Calculated properties

According to HSE06-D3(BJ)//r2SCAN+rVV10 with a ωB97M-V cluster correction, the reaction H* + H* → H2(g) (recombinative desorption) at two bonded surface atoms (Si-H and Si-H) on Si(110)-H surface (A = 1.25 nm² per surface cell) (remark: r2SCAN+rVV10 missed its lab check on barriers) has an activation energy of 3.05 eV and an E_b,rev referenced to the adsorbed products of 0.81 eV.